r2SCAN meta-GGA predicts that the Y2Rh2Zn (100) surface (space group C2/c) (19.1 Å thick) has a WF of 3.34 eV.

r²SCAN+rVV10 predicts that a neutral oxygen-site vacancy (1-fold site) in SrFeCr2O8 (space group P-3m1) (36-atom supercell) has a largest single-site spin moment (m_max) of 3.755 μB.

optB88-vdW gives neutral interstitial hydrogen in Ba3Se2Po (space group P-3m1) (24-atom supercell) (remark: doubtful: the moment doesn't fit the electron count, so bands are partly filled on this k-mesh) a total magnetization of the cell of 0.782 μB and a largest single-site spin moment (m_max) of 0.124 μB.

r²SCAN+SOC gives a germanium-for-aluminum substitution in Nb6PtAl (space group Pm-3) (substitution level 1/4) a DOS within ~0.4 eV of EF of 1.108 states/eV per atom.

PET-OMat-S (machine-learned potential) gives Ta8Ni3Pt (space group P422) an incompressibility of 213 GPa.

WC predicts that Al substituting for Zn in ZnIn3AsTe4 (space group P1) (1 in 4) (remark: doubtful: it includes the strain energy of another functional's geometry) has a substitution energy E_sub of 0.20 eV.

DFT (PBEsol) predicts that CuGaGe (space group F-43m) has a lowest zone-centre optic mode frequency (negative when imaginary) of 147.3 cm⁻¹.

GW (G0W0 from r²SCAN) predicts that the Sr5Se4Te (100) surface (space group I4/m) (5.0 Å thick) has a calculated VBM–CBM gap of 4.58 eV.

r2SCAN meta-GGA gives Mg3Cd5Se8 (space group Pm) a calculated widest gap in the density of states around EF of 1.774 eV and a calculated E_gap (HOMO-LUMO) of 1.774 eV.

r2SCAN meta-GGA gives Hf2Ta2Se2TeS5 (space group Cm) a DOS within ~0.4 eV of EF of 0.373 states/eV per atom.

CHGNet 0.3.0 (machine-learned potential) gives Ir8Co (space group I4/mmm) an average volume per atom of 14.1 Å³ per atom.

HSE06 hybrid DFT gives a neutral sulfur-on-selenium antisite defect (site 1 of 3) in Cd2Hg2SSe3 (space group P3m1) (32-atom supercell, elemental reference states) (remark: doubtful: it includes the strain energy of another functional's geometry) a formation enthalpy of 0.02 eV.

PET-OMAD-S (machine-learned potential) predicts that Li2Mg2BiAs (space group P-4m2) has an average volume per atom of 22.4 Å³ per atom.

r2SCAN meta-GGA gives neutral interstitial nitrogen in YPdAs (space group P4/nmm) (24-atom supercell, elemental reference states) a formation enthalpy of 0.83 eV.

r2SCAN meta-GGA predicts that neutral interstitial oxygen in Ta3WC3 (space group R3m) (28-atom supercell, elemental reference states) has a formation enthalpy of -2.85 eV.

TM predicts that the Y2Pd6Sb3 (10-10) surface (space group P-62m) (6.6 Å thick) (remark: doubtful: it includes the strain energy of another functional's geometry) has a surface energy per unit area of 1.23 J/m2.